r2SCAN-L predicts that Sn2Si (space group Imma) (remark: doubtful: it includes the strain energy of another functional's geometry) has an energy of formation of 0.13 eV/atom. PET-OMat-S (machine-learned potential) gives Mg2SeTe (space group R3m) (-2.4% biaxial strain in the (0001) plane) a lowest optical phonon at the zone centre (negative if imaginary) of 39.96 cm⁻¹.